Computed values

With r2SCAN meta-GGA, we obtain for trigonal AgSe2Y in P-3m1, no. 164 a calculated least direct gap of 1.86 eV.
With HSE06 hybrid DFT, we obtain for K5NaF6 in C2/m a calculated least direct gap of 8.22 eV and a calculated band gap with spin-orbit coupling of 8.20 eV.
Calculations on triclinic Ag4P3Se4 in P-1, no. 2 with HSE06 hybrid DFT yield a calculated least direct gap of 2.04 eV and a calculated band gap with spin-orbit coupling of 1.90 eV.
Calculations on trigonal AgF6LiRh in P-31c, no. 163 with HSE06 hybrid DFT yield a calculated least direct gap of 0.56 eV.
With HSE06 hybrid DFT, we obtain for hexagonal BeNa6S4 in P63mc, no. 186 a calculated least direct gap of 3.47 eV and a calculated band gap with spin-orbit coupling of 3.46 eV.
With HSE06 hybrid DFT, we obtain for trigonal CN2O2Pr2 in P-3m1, no. 164 (remark: 4f levels left out) a calculated least direct gap of 4.92 eV.
Calculations on SrCu2(TeO3)2Cl2 in P21 with HSE06 hybrid DFT yield a calculated least direct gap of 3.39 eV and a calculated band gap with spin-orbit coupling of 3.38 eV.
Calculations on rhombohedral NdO2Rb in R-3m, no. 166 with GW (G0W0@r²SCAN) (remark: 4f levels left out) yield a calculated least direct gap of 5.67 eV, a quasiparticle weight at valence top of 0.76 and a quasiparticle weight at conduction bottom of 0.85.